Calculations on the reaction Si-N + H2 → Si-H + H-N of one molecule with one Si-N bond in a-SiCN:H (39 at.% H, Si36N22C28H54) (at one 1.75 Å bond picked for a low transition state, with the attacked Si bonded to 2 N and 2 C, and the leaving N to 1 H and 2 Si at angles of 108° and 115° to the bond, with the molecule beside it, before it reacts) with r2SCAN+rVV10 (remark: the glass is a bond-switching model) yield a Bader effective charge of the Si being attacked of 2.88 e, a Bader charge on the leaving N atom of -1.98 e, an atoms-in-molecules (AIM) net charge of the molecule's attacking hydrogen of -0.02 e and an atoms-in-molecules (AIM) net charge of the transferred hydrogen of 0.02 e.
Calculations on the reaction Si-C + H2 → Si-H + H-C of one molecule with one Si-C bond in amorphous SiOCN with 11% H (modelled as Si40O40N18C10H14) (at one 1.83 Å bond picked as typical, with the attacked Si bonded to 1 O, 1 N and 2 C, and the leaving C to 4 Si at angles of 105°, 107° and 117° to the bond, in the product) with r2SCAN+rVV10 (remark: the glass is a bond-switching model) yield a Bader effective charge of the Si being attacked of 2.93 e, a Bader charge on the leaving C atom of -2.17 e, an atoms-in-molecules (AIM) net charge of the molecule's attacking hydrogen of -0.66 e and an atoms-in-molecules (AIM) net charge of the transferred hydrogen of 0.04 e.
Calculations on the reaction Si-H + H2O → Si-OH + H2 of one molecule with one Si-H bond in hydrogenated amorphous silicon nitride (SiN:H) with 20% H (modelled as Si44N62H26) (at one 1.49 Å bond picked for a low transition state, with the attacked Si bonded to 1 H and 3 N, and the leaving H to 1 Si, before the molecule comes) with r2SCAN+rVV10 (remark: the glass is a bond-switching model) yield a Bader effective charge of the Si being attacked of 3.00 e and a Bader charge on the leaving H atom of -0.69 e.
With r2SCAN+rVV10, we obtain for the reaction Si-O + H2O → Si-OH + H-O of one molecule with one Si-O bond in low-density amorphous SiO2 (at one 1.63 Å bond picked for a low transition state and for a low product, with the attacked Si bonded to 4 O, and the leaving O to 2 Si at an angle of 160° to the bond, at the transition state) (remark: the glass is a bond-switching model) a Bader effective charge of the Si being attacked of 3.25 e, a Bader charge on the leaving O atom of -1.54 e, a Bader charge on the O atom of the molecule of -1.39 e and an atoms-in-molecules (AIM) net charge of the transferred hydrogen of 0.65 e.
Calculations on the reaction Si-F + H2O → Si-OH + HF of one molecule with one Si-F bond in fluorosilicate glass (SiOF) with 7% F (modelled as Si36F8O68) (at one 1.58 Å bond picked as typical, with the attacked Si bonded to F at 1.58, O at 1.60, O at 1.60 and O at 1.63 Å, and the leaving F to 1 Si, at the transition state) with r2SCAN+rVV10 (remark: the glass is a bond-switching model) yield a Bader effective charge of the Si being attacked of 3.26 e, a Bader charge on the leaving F atom of -0.79 e, a Bader charge on the O atom of the molecule of -1.38 e and an atoms-in-molecules (AIM) net charge of the transferred hydrogen of 0.69 e.
Calculations on the reaction Si-Si + HF → Si-F + H-Si of one molecule with one Si-Si bond in amorphous Si40C44H60 (SiC:H, [H] = 42 at.%) (at one 2.49 Å bond picked for a low product, with the attacked Si bonded to 1 H, 2 C and 1 Si, and the leaving Si to 3 C and 1 Si at angles of 98°, 107° and 135° to the bond, with the molecule beside it, before it reacts) with r2SCAN+rVV10 (remark: the glass is a bond-switching model) yield a Bader effective charge of the Si being attacked of 2.13 e, a Bader charge on the leaving Si atom of 1.84 e, a Bader charge on the F atom of the molecule of -0.79 e and an atoms-in-molecules (AIM) net charge of the transferred hydrogen of 0.72 e.
With r2SCAN+rVV10, we obtain for the reaction Si-O + HCl → Si-Cl + H-O of one molecule with one Si-O bond in organosilicate glass (SiCOH) with two methyl groups to three Si (modelled as Si27C18O45H54) (at one 1.63 Å bond picked for a low transition state, with the attacked Si bonded to 3 O and 1 C, and the leaving O to 2 Si at an angle of 140° to the bond, in the product) (remark: the glass is a bond-switching model) a Bader effective charge of the Si being attacked of 3.07 e, a Bader charge on the leaving O atom of -1.46 e, a Bader charge on the Cl atom of the molecule of -0.77 e and an atoms-in-molecules (AIM) net charge of the transferred hydrogen of 0.64 e.
With r2SCAN+rVV10, we obtain for the reaction Si-CH3 + H2O → Si-OH + CH4 of one molecule with one Si-CH3 bond in methyl-terminated OSG (SiCOH) with Me/Si = 1.0 (Si22C22O33H66 cell) (at one 1.83 Å bond picked for a low product, with the attacked Si bonded to 3 O and 1 C, and the leaving C to 3 H and 1 Si at angles of 108°, 111° and 113° to the bond, before the molecule comes) (remark: the glass is a bond-switching model) a Bader effective charge of the Si being attacked of 3.15 e and a Bader charge on the leaving C atom of -0.78 e.
Calculations on the reaction Si-O + H2O → Si-OH + H-O of one molecule with one Si-O bond in amorphous Si36O75H6 cell representing SiO2 with one OH per six silicon atoms (post-reaction structure for one scissile bond (1.63 Å, chosen for a low TS), attacked Si center bound to 4 O, leaving-group O to 2 Si at 138° to the scissile bond) with r2SCAN+rVV10 (remark: the glass is a bond-switching model) yield a Bader effective charge of the Si being attacked of 3.26 e, a Bader charge on the leaving O atom of -1.52 e, a Bader charge on the O atom of the molecule of -1.45 e and an atoms-in-molecules (AIM) net charge of the transferred hydrogen of 0.69 e.
Calculations on the reaction Si-N + NH3 → Si-NH2 + H-N of one molecule with one Si-N bond in Si2N2O with an amorphous structure (at one 1.76 Å bond picked for a low transition state, with the attacked Si bonded to 2 O and 2 N, and the leaving N to 3 Si at angles of 116° and 130° to the bond, before the molecule comes) with r2SCAN+rVV10 (remark: a learned potential made the glass) yield a Bader effective charge of the Si being attacked of 3.20 e and a Bader charge on the leaving N atom of -2.32 e.
With r2SCAN+rVV10, we obtain for the reaction Si-O + H2O → Si-OH + H-O of one molecule with one Si-O bond in Na2Si2O5 with an amorphous structure (at one 1.56 Å bond picked as typical, with the attacked Si bonded to 4 O, and the leaving O to 1 Si and 3 Na at angles of 112°, 113° and 144° to the bond, in the product) (remark: a learned potential made the glass; other bonds change too; the attacked bond doesn't fully break) a Bader effective charge of the Si being attacked of 3.25 e, a Bader charge on the leaving O atom of -1.47 e, a Bader charge on the O atom of the molecule of -1.42 e and an atoms-in-molecules (AIM) net charge of the transferred hydrogen of 0.62 e.
Calculations on the reaction Si-O + HBr → Si-Br + H-O of one molecule with one Si-O bond in P-doped silica glass (PSG, atomic P/Si = 1/8, Si32P4O74 supercell) (at one 1.63 Å bond picked for a low product, with the attacked Si bonded to 4 O, and the leaving O to 2 Si at an angle of 137° to the bond, before the molecule comes) with r2SCAN+rVV10 (remark: the glass is a bond-switching model) yield a Bader effective charge of the Si being attacked of 3.26 e and a Bader charge on the leaving O atom of -1.63 e.
Calculations on the reaction Si-Si + H2O → Si-OH + H-Si of one molecule with one Si-Si bond in hydrogenated amorphous silicon (a-Si:H) containing 10% hydrogen (H12Si108 supercell) (at one 2.35 Å bond picked as typical, with the attacked Si bonded to 4 Si, and the leaving Si to 4 Si at angles of 98°, 100° and 102° to the bond, with the molecule beside it, before it reacts) with r2SCAN+rVV10 (remark: a learned potential made the glass) yield a Bader effective charge of the Si being attacked of 0.02 e, a Bader charge on the leaving Si atom of 0.12 e, a Bader charge on the O atom of the molecule of -1.31 e and an atoms-in-molecules (AIM) net charge of the transferred hydrogen of 0.58 e.